Calculated properties

ScZnAlO4 [R3m], neutral Al vacancy, 28-atom cell, from the pure elements by DFT-r2SCAN (remark: doubtful: it includes the strain energy of another functional's geometry) => defect formation energy 12.22 eV
SiGe₂N₄ [P2₁/m], neutral N vacancy (V_N) (site 2 of 4), 28-atom cell, μ_i = μ_i(pure element) by DFT-PBE (remark: doubtful: it includes the strain energy of another functional's geometry) => defect formation energy 4.02 eV